DFT results

With PBEsol on HSE06 bands + spin-orbit coupling, we obtain for wurtzite Si0.5Ge0.5 a hole mobility perpendicular to the strained plane at 300 K of 2269 cm2/V·s.

Calculations on YScIn2N4 (I-4m2) with PBEsol on HSE06 bands + spin-orbit coupling yield a hole mobility perpendicular to the strained plane at 300 K of 14.75 cm2/V·s.